crystal; symmetry; case; theory; remark; result
rhombohedral MgTi2C; R3m; (11-20) surface plane, d_slab = 9.2 Å; HSE06 hybrid DFT; -; density of states within about 0.2 eV of the Fermi energy 0.489 states/eV per atom
orthorhombic ReCl2Br2; Immm; -; HSE06+D3(BJ); -; "computed largest spacing between adjacent energy levels near the Fermi level 2.150 eV; computed HOMO-LUMO energy gap ΔEHL 2.150 eV; maximum local spin moment 1.382 Bohr magnetons"
tetragonal ZnAl5S8; I-4m2; neutral zinc on the sulfur site (Zn_S) (next to 3 Al and 1 Zn), 28-atom simulation cell, with respect to the elemental phases; HSE06 hybrid DFT; doubtful: it includes the strain energy of another functional's geometry; formation energy 4.52 eV
tetragonal La2ZnIn; P4/mmm; neutral indium on the zinc site (In_Zn), 32 atoms per supercell; GGA-PBEsol; -; density of states within about 0.4 eV of the Fermi energy 0.872 states/eV per atom
hexagonal LiAgC2; P-6m2; (11-20) surface plane, d_slab = 3.8 Å; optB88-vdW; -; VBM depth below vacuum 6.60 eV
monoclinic SrAgCrTe3; P21/m; (010) surface plane, d_slab = 8.4 Å; optB88-vdW; doubtful: it includes the strain energy of another functional's geometry; specific surface energy 0.67 J m⁻²
tetragonal CaRhAl5; P4/mmm; sodium atom occupying a calcium lattice site (Na_Ca), substitution level 1/4; r2SCAN meta-GGA; doubtful; density of states within about 0.4 eV of the Fermi energy 0.345 states/eV per atom
orthorhombic KPbF2Br; Cmcm; -; r2SCAN meta-GGA; doubtful; CBM effective mass 0.95 m_0
Cd4ZnS4Te; Cm; -; HSE06 hybrid DFT; doubtful; computed largest spacing between adjacent energy levels near the Fermi level 0.555 eV
SrMnRhGe2; -; thin film exposing the (100) face, ~8 Å thick, outermost Mn replaced by Cu; HISS; -; magnetic moment per atom 0.33 μ_B/atom
La2Se2HF; P-6m2; -; HSE06 hybrid DFT; -; "computed largest spacing between adjacent energy levels near the Fermi level 2.670 eV; computed HOMO-LUMO energy gap ΔEHL 2.670 eV"
orthorhombic NaAuGe; Imm2; neutral missing gold atom (v_Au), 24-atom simulation cell, with respect to the elemental phases; GGA-PBEsol; -; formation energy 1.36 eV
wurtzite CdSe; P63mc; Mo substituting for Cd, 1 in 18; r2SCAN meta-GGA; -; "a-axis length 4.331 Å; lattice parameter c 7.070 Å; ⟨d⟩ from the doped site to its 4 NNs 2.490 Å; ΔV_atom/V_atom -0.513 %"
monoclinic Ba8Au2P; C2/m; (100) surface plane, d_slab = 19.9 Å; GGA-PBEsol; -; "average distance from each atom to its closest neighbor 3.126 Å; slab thickness between the outermost nuclei 17.78 Å; minimum nearest-neighbour distance 2.973 Å"
monoclinic W9Sn2Pt16; C2; far configuration; HSE06 hybrid DFT; -; density of states within about 0.4 eV of the Fermi energy 0.469 states/eV per atom
VPt2Se4Te2; C2/m; neutral Te vacancy, 27-atom cell; HSE06+D3(BJ); -; "density of states within about 0.4 eV of the Fermi energy 0.230 states/eV per atom; spin polarization P close to the Fermi level 11.82 %; total spin moment ms of the cell 5.915 Bohr magnetons; maximum local spin moment 1.901 Bohr magnetons"